compound & symmetry & theory & ideal polarisation reversal field [MV/cm] \\
\hline
orthorhombic BaF$_4$Mg & Cmc2$_1$ & a switching path (energies and Berry phases in r2SCAN) & 15.8 \\
TbFeO3 & R3c & a switching path (energies and Berry phases in r2SCAN) & 6.5 \\